{"formula": "CGe3Si", "sg": "Cm", "xc": "r²SCAN-L", "DOS within ~0.4 eV of EF [states/eV per atom]": 0.046}
{"formula": "In2NNi6", "sg": "Fm-3m", "xc": "mBEEF", "remark": "doubtful: the average over energy may be far from the value at the Fermi level itself, and can even change the other way", "DOS within ~0.4 eV of EF [states/eV per atom]": 0.560}
{"formula": "AuPd2RhSc4", "sg": "R-3m", "case": "neutral Pd on the Au site (PdAu), supercell of 32 atoms", "xc": "PBEsol", "DOS within ~0.4 eV of EF [states/eV per atom]": 0.665}
{"formula": "CaMg4Ag2", "sg": "P42/mnm", "case": "neutral N interstitial, 28-atom cell", "xc": "HSE06", "DOS within ~0.4 eV of EF [states/eV per atom]": 0.312}
{"formula": "Ti3VC3", "sg": "Cmcm", "case": "neutral C vacancy (site 1 of 2), 28-atom cell", "xc": "HISS", "DOS within ~0.4 eV of EF [states/eV per atom]": 0.263}
{"formula": "La2Ir2Pt2P3", "sg": "I-4m2", "case": "neutral P vacancy (4-fold site), 36-atom cell", "xc": "HSE06", "DOS within ~0.4 eV of EF [states/eV per atom]": 0.294}
{"formula": "Al6Fe5", "sg": "C2/m", "case": "Co substitutional on Fe (CoFe) (8-fold site), 1 in every 15 substituted", "xc": "PBEsol", "DOS within ~0.4 eV of EF [states/eV per atom]": 0.864, "spin polarization near the Fermi level [%]": -44.09, "net spin magnetic moment per cell [μB]": 11.39, "largest single-site spin moment (m_max) [μB]": 1.752}
{"formula": "MoW2", "sg": "Cmmm", "xc": "PBEsol", "DOS within ~0.4 eV of EF [states/eV per atom]": 0.522}
{"formula": "HfZrAg", "sg": "P4/nmm", "case": "neutral Hf vacancy, 24-atom cell", "xc": "HSE03", "DOS within ~0.4 eV of EF [states/eV per atom]": 0.757}
{"formula": "Au6Cu5", "sg": "Immm", "case": "Cd substitutional on Au (CdAu) (next to 5 Au and 6 Cu), 1 in every 18 substituted", "xc": "HSE06", "DOS within ~0.4 eV of EF [states/eV per atom]": 0.229}
{"formula": "GeSc2Te4", "sg": "R3m", "case": "P substitutional on Te (PTe) (site 1 of 4), dopant: P, 25%", "xc": "revTPSS", "DOS within ~0.4 eV of EF [states/eV per atom]": 0.273}
{"formula": "Sc2TiN3", "sg": "I4/mmm", "xc": "SCAN+rVV10", "DOS within ~0.4 eV of EF [states/eV per atom]": 0.229}
{"formula": "Al3Zr2", "sg": "Fdd2", "case": "Ni substitutional on Al (NiAl) (10-fold site), 1 in every 18 substituted", "xc": "HSE06", "DOS within ~0.4 eV of EF [states/eV per atom]": 0.478}
{"formula": "Cu3AsSe4", "sg": "I-42m", "case": "Ru substituting for Cu (site 2 of 2), 1 in 12", "xc": "PBEsol", "DOS within ~0.4 eV of EF [states/eV per atom]": 0.408}
{"formula": "Cr2Ta", "sg": "Fd-3m", "xc": "MS2", "DOS within ~0.4 eV of EF [states/eV per atom]": 0.942}
{"formula": "Ge9Si5Sn2", "sg": "Cm", "case": "Bi substitutional on Ge (BiGe) (site 2 of 9), 1 in every 27 substituted", "xc": "rSCAN", "DOS within ~0.4 eV of EF [states/eV per atom]": 0.163}
{"formula": "Al4InLa5", "sg": "P4/mmm", "case": "Pb substitutional on Al (PbAl) (site 2 of 2), 1 in every 16 substituted", "xc": "PBEsol", "DOS within ~0.4 eV of EF [states/eV per atom]": 0.597}
{"formula": "Co7Cu3", "sg": "P3m1", "xc": "optB88-vdW", "DOS within ~0.4 eV of EF [states/eV per atom]": 0.881, "spin polarization near the Fermi level [%]": -49.61, "largest single-site spin moment (m_max) [μB]": 1.610}
{"formula": "AuBaInZn", "sg": "R3m", "case": "Ge substitutional on In (GeIn), 1 in every 8 substituted", "xc": "HSE06", "DOS within ~0.4 eV of EF [states/eV per atom]": 0.544}
{"formula": "Ag6ZrSnSe8", "sg": "Amm2", "xc": "PBEsol", "DOS within ~0.4 eV of EF [states/eV per atom]": 0.581, "E_mix (ref. Ag3SnSe4 and Ag3ZrSe4, both I-42m) [meV per atom]": 4.338}
{"formula": "AgGa7", "sg": "Fm-3m", "case": "Al substitutional on Ga (AlGa) (next to 12 Ga), 1 in every 28 substituted", "xc": "PBEsol", "DOS within ~0.4 eV of EF [states/eV per atom]": 0.396}
{"formula": "RuZr5", "sg": "P4/mmm", "case": "Ti substitutional on Zr (TiZr) (site 3 of 3), 1 in every 20 substituted", "xc": "r²SCAN+SOC", "DOS within ~0.4 eV of EF [states/eV per atom]": 1.081}
{"formula": "CoMoP2", "sg": "P63/mmc", "xc": "PBEsol", "DOS within ~0.4 eV of EF [states/eV per atom]": 0.399}
{"formula": "ScAg8", "sg": "I4/mmm", "case": "neutral Sc-on-Ag antisite (next to 11 Ag and 1 Sc), 27-atom cell", "xc": "r²SCAN", "DOS within ~0.4 eV of EF [states/eV per atom]": 0.491}